DFT results

glassy GeO2, one H2O molecule, at one cell's bottleneck, in a ring of 11 Ge and 11 O atoms, centred 2.18 Å from the nearest atom of the undisturbed glass, closest contact H to O 1.89 Å / transition-state theory on r²SCAN+rVV10 (remark: not checked against measurements; a learned potential made the glass; may hold only below about 10^-1 Pa; uncertain by an order of magnitude or more; a real film may be far more permeable) / common logarithm of that cell's permeation coefficient in mol/(m s Pa) for a dilute gas at 25 °C -12.9